formula	theory	energy change from the start [eV]
Si: silicon with 1 C and 4 O added, structure 88f751	r2SCAN meta-GGA	-4.42